crystal  space group  system  experiment  theory  result
Mn₇Fe₅Ge₆ (manganese iron germanide)  Amm2  -  -  DFT (r2SCAN)  ρ 7.61 g cm⁻³; decomposition energy (negative if stable) 26 meV atom⁻¹; cohesive energy per atom 3.98 eV/atom; density of states at the Fermi energy 0.46 per eV per atom
CuMoO₄ (copper molybdenum oxide)  Cmcm  -  CuMoO4 (P-1): formation enthalpy = -225 kcal/mol, or -1.63 eV/atom (298 K)  DFT (r2SCAN)  E_form -1.61 eV/atom
AgIn(SO4)2  C2/m  -  -  hybrid DFT (HSE06)  calculated smallest valence-to-conduction band separation at the same k-point 4.77 eV; calculated SOC-corrected band gap 4.43 eV; ρ 3.97 g cm⁻³; decomposition energy (negative if stable) 0 meV atom⁻¹
Ba₂Ag₄Se₅ (barium silver selenide)  C2/m  -  -  r2SCAN+rVV10  ρ 6.56 g cm⁻³; decomposition energy (negative if stable) -12 meV atom⁻¹; cohesive energy per atom 3.76 eV/atom
normal spinel SnMg₂O₄  -  -  -  the study of doping limits (r2SCAN, against HSE06's band edges)  p-type dopability limit above the valence band edge 1.87 eV; n-type doping limit below the conduction band minimum -0.85 eV
intermetallic ErScNi  I4₁/amd  -  -  DFT (r2SCAN)  E_form -0.28 eV/atom
InNb₂O₅ (indium niobium oxide)  Pnma  -  -  DFT (r2SCAN)  average volume per atom 16.9 Å³ per atom
La₃Bi₂Ga₃O₁₂ (lanthanum bismuth gallium oxide)  P1  -  -  DFT (r2SCAN)  ρ 7.51 g cm⁻³; decomposition energy (negative if stable) 112 meV atom⁻¹; cohesive energy per atom 5.39 eV/atom
CdCu₂GeSeS₃  Cm  -  -  DFT (r2SCAN)  ρ 4.92 g cm⁻³; decomposition energy (negative if stable) 14 meV atom⁻¹; cohesive energy per atom 3.51 eV/atom
Hf₃CrC₃ (hafnium chromium carbide)  Cm  -  -  DFT (r2SCAN)  ρ 11.06 g cm⁻³; decomposition energy (negative if stable) 222 meV atom⁻¹; cohesive energy per atom 7.20 eV/atom; density of states at the Fermi energy 0.17 per eV per atom
Hf2Ta4Rh5Ir2Sb7  C2  -  -  MS2  E_form -0.61 eV/atom
MgGa2O4  P-3m1  -  -  r2SCAN+rVV10  magnetic moment 0.00 μB/atom
AlTiAsO6  P312  -  -  hybrid DFT (HSE06)  calculated smallest valence-to-conduction band separation at the same k-point 3.99 eV; calculated SOC-corrected band gap 3.42 eV; ρ 4.92 g cm⁻³; decomposition energy (negative if stable) 103 meV atom⁻¹
Co₂ZrGe (cobalt zirconium germanide)  Fm3̄m  -  -  DFT (r2SCAN)  largest local moment 1.21 μ_B; net magnetization 0.42 T; absolute value of the spin polarization at E_F 100 %; energy gain of the FM state over the most stable alternative spin configuration 140 meV per magnetic atom
Mg₁₇OsS₁₈ (magnesium osmium sulfide)  Pmmm  -  -  r2SCAN+rVV10  ρ 3.16 g cm⁻³; decomposition energy (negative if stable) 67 meV atom⁻¹; cohesive energy per atom 4.19 eV/atom
Mo₃VAl₈N₁₆H₈  P6₃/mmc  -  -  DFT (r2SCAN)  magnetic moment 0.00 μB/atom
MgGa2Te2Se2  C2  -  -  the study of doping limits (r2SCAN+rVV10, against HSE06's band edges)  p-type dopability limit above the valence band edge 0.84 eV; n-type doping limit below the conduction band minimum 0.81 eV; minimum of the electron and hole doping limits 0.81 eV
FeGaAlSe₄ (iron gallium aluminum selenide)  I4̄  -  -  DFT (r2SCAN)  B_0 42 GPa
La3Co4Si2B2Br  I-4m2  -  -  DFT-PBEsol  average volume per atom 17.5 Å³ per atom
RbCa₂Ta₃O₁₀ (rubidium calcium tantalum oxide)  P2₁/c  -  -  hybrid DFT (HSE06)  calculated smallest valence-to-conduction band separation at the same k-point 4.27 eV
Ba3HfO5  Amm2  -  -  DFT (r2SCAN)  magnetic moment 0.00 μB/atom
In₂Zr₂Si₃Te  Pmmn  -  -  r2SCAN+rVV10  E_form -0.59 eV/atom
Pb₃CdRu₄O₁₄ (lead cadmium ruthenium oxide)  R3̄m  -  -  r2SCAN, at 300 K with vibrations  r2SCAN volume at 300 K including vibrational effects 12.47 Å³ per atom
Sc₂CO  R3̄m  (0001)-oriented surface  -  DFT (r2SCAN)  surface energy 2.05 J/m²